First-principles data

1. gaseous RhH(PF3), name: hydrido(trifluorophosphine)rhodium: ωB97M-V without VV10//ωB97X-D3(BJ) (remark: not checked against measurements) electronic contribution to the mean static polarizability 8.67 Å3
2. gaseous RhClBr, name: bromochlororhodium: ωB97M-V without VV10//ωB97X-D3(BJ) (remark: not checked against measurements) electronic contribution to the mean static polarizability 11.5 Å3
3. gaseous NF, name: nitrogen monofluoride: ωB97M-V without VV10//ωB97X-D3(BJ) (remark: not checked against measurements) electronic contribution to the mean static polarizability 1.63 Å3
4. gaseous GeH2F, name: fluorogermyl radical: ωB97M-V without VV10//ωB97X-D3(BJ) (remark: not checked against measurements) electronic contribution to the mean static polarizability 5.05 Å3
5. gaseous Co(EtCp), name: (ethylcyclopentadienyl)cobalt: ωB97M-V without VV10//ωB97X-D3(BJ) (remark: not checked against measurements) electronic contribution to the mean static polarizability 15.3 Å3
6. gaseous Ru(C4H6)(CO), name: (butadiene)(carbonyl)ruthenium: ωB97M-V without VV10//ωB97X-D3(BJ) (remark: not checked against measurements) electronic contribution to the mean static polarizability 14.5 Å3
7. gaseous SbBr2, name: antimony dibromide: ωB97M-V without VV10//ωB97X-D3(BJ) (remark: not checked against measurements) electronic contribution to the mean static polarizability 12.9 Å3
8. gaseous SiMeEt, name: ethyl(methyl)silicon: ωB97M-V without VV10//ωB97X-D3(BJ) (remark: not checked against measurements) electronic contribution to the mean static polarizability 11.1 Å3
9. gaseous SnCpMe3, name: (cyclopentadienyl)trimethyltin: ωB97M-V without VV10//ωB97X-D3(BJ) (remark: not checked against measurements) electronic contribution to the mean static polarizability 20.1 Å3
10. gaseous SiH2(NEtMe), name: (ethylmethylamido)dihydridosilicon: ωB97M-V without VV10//ωB97X-D3(BJ) (remark: not checked against measurements) electronic contribution to the mean static polarizability 12.4 Å3
11. gaseous ZnH(CF3), name: hydrido(trifluoromethyl)zinc: ωB97M-V without VV10//ωB97X-D3(BJ) (remark: not checked against measurements) electronic contribution to the mean static polarizability 6.09 Å3
12. gaseous SeCl(NHMe), name: chloro(methylamido)selenium: ωB97M-V without VV10//ωB97X-D3(BJ) (remark: not checked against measurements) electronic contribution to the mean static polarizability 9.88 Å3
13. gaseous HfCl3(OAc), name: (acetato)trichlorohafnium: ωB97M-V without VV10//ωB97X-D3(BJ) (remark: not checked against measurements) electronic contribution to the mean static polarizability 16.1 Å3
14. gaseous Ru(PMe3), name: (trimethylphosphine)ruthenium: ωB97M-V without VV10//ωB97X-D3(BJ) (remark: not checked against measurements) electronic contribution to the mean static polarizability 19.3 Å3
15. gaseous AlOBr, name: bromooxoaluminium: ωB97M-V without VV10//ωB97X-D3(BJ) (remark: not checked against measurements) electronic contribution to the mean static polarizability 7.65 Å3
16. gaseous IrHCl3, name: trichlorohydridoiridium: ωB97M-V without VV10//ωB97X-D3(BJ) (remark: not checked against measurements) electronic contribution to the mean static polarizability 13.0 Å3
17. gaseous AlF(NH2), name: amidofluoroaluminium: ωB97M-V without VV10//ωB97X-D3(BJ) (remark: not checked against measurements) electronic contribution to the mean static polarizability 6.50 Å3
18. gaseous SF5Br, name: bromopentafluorosulfur: ωB97M-V without VV10//ωB97X-D3(BJ) (remark: not checked against measurements) electronic contribution to the mean static polarizability 7.67 Å3
19. gaseous SnF3Br, name: bromotrifluorotin: ωB97M-V without VV10//ωB97X-D3(BJ) (remark: not checked against measurements) electronic contribution to the mean static polarizability 8.18 Å3
20. gaseous GeFI, name: fluoroiodogermylene: ωB97M-V without VV10//ωB97X-D3(BJ) (remark: not checked against measurements) electronic contribution to the mean static polarizability 10.1 Å3
21. gaseous LaCl3(NCMe), name: (acetonitrile)trichlorolanthanum: ωB97M-V without VV10//ωB97X-D3(BJ) (remark: not checked against measurements) electronic contribution to the mean static polarizability 17.6 Å3
22. gaseous SiH2(NEt2)2, name: bis(diethylamino)silane (BDEAS): ωB97M-V without VV10//ωB97X-D3(BJ) (remark: not checked against measurements) electronic contribution to the mean static polarizability 21.3 Å3
23. gaseous RhS, name: rhodium monosulfide: ωB97M-V without VV10//ωB97X-D3(BJ) (remark: not checked against measurements) electronic contribution to the mean static polarizability 8.17 Å3
24. gaseous RuF(CO)2, name: dicarbonylfluororuthenium: ωB97M-V without VV10//ωB97X-D3(BJ) (remark: not checked against measurements) electronic contribution to the mean static polarizability 9.25 Å3